We ran r2SCAN on ordered Sr0.4Ca0.6Si in Cmcm and found that its shear elastic modulus is 38 GPa and its Young's modulus of elasticity is 91 GPa.
When Ag2CdGeSe4 in Pmn2_1 (temperature: 300) is calculated with Boltzmann equation in PET-MAD, on a structure that the potential relaxed and DFT didn't, the mean relative phonon linewidth at 300 K (BTE, machine-learning potential) is 8.28 %.
When alumina (Al2O3) in C2/m is calculated with HSE06, the calculated smallest valence-to-conduction band separation at the same k-point is 5.59 eV. Experiment gives Al2O3 (hR10, R-3c) a band gap of 8.7 eV (ceramic, >99% purity).
We ran isotropic Eliashberg theory in r²SCAN on Nb3Cu in P4/nmm (spin-orbit: if heavy) and found that its isotropic Migdal–Eliashberg critical temperature is 5.1 K.
We ran r2SCAN on CaMgZn2O4 in Cmc2_1 and found that its maximum electromechanical coupling coefficient k_t² is 16.7 %, its largest d33 over all crystal orientations is 25.5 pC/N, its e33,max is 1.47 C/m2, its maximum effective transverse piezoelectric coefficient e31,f is 1.57 C/m2, its g33,max is 206.6 mV m/N and its max. harvester FoM e31,f²/ε is 28.7 GPa.
When MnP-type IrSi in Pnma is calculated with r2SCAN, the pressure coefficient dν/dP of the highest optical mode at Γ is 1.71 cm⁻¹ per GPa, the Grüneisen constant of the highest-wavenumber vibration at the Brillouin zone centre is 0.84, the dω/dP of the highest Raman-active mode is 5.13 cm⁻¹ per GPa, the minimum Grüneisen parameter of zone-center modes above 50 cm⁻¹ is 0.40, the B (hydrostatic compression) is 214 GPa and the highest Γ-point phonon frequency without LO–TO splitting is 434 1/cm.
We ran r2SCAN on ZrBeBC in P-3m1 and found that its line resistivity at 8 nm linewidth and 300 K (square cross-section, r2SCAN) is 51.2 μΩ-cm.
We ran r²SCAN+rVV10 on Mn6Al5Si6 in I4/mmm and found that its magnetic moment per atom is 0.05 Bohr magnetons per atom.